{"formula": "Co2FeScSb2", "sg": "Pmn2_1, orthorhombic", "xc": "r2SCAN + SOC", "magnetic anisotropy constant [MJ/m³]": 0.27, "magnetic anisotropy energy [meV per magnetic atom]": 0.087, "magnetic anisotropy field [T]": 2.0}
{"formula": "Pt4PdRh4", "sg": "I4/mmm, tetragonal", "xc": "r2SCAN meta-GGA", "field gradient Vzz (Pt) [×10²¹ V/m²]": -0.47, "field gradient's asymmetry (Pt)": 0.58}
{"formula": "Al2CuIr2FeZr2", "sg": "P-4m2, tetragonal", "xc": "r2SCAN + SOC", "orbital moments (spins along c, Fe) [μB]": 0.076, "orbital moments (spins along a, Fe) [μB]": 0.078}
{"formula": "Zn2NiCo", "sg": "I4/mmm, tetragonal", "xc": "r2SCAN meta-GGA", "Curie Weiss temperature [K]": 70, "fastest magnon speed [km/s]": 54, "slowest magnon speed [km/s]": 37}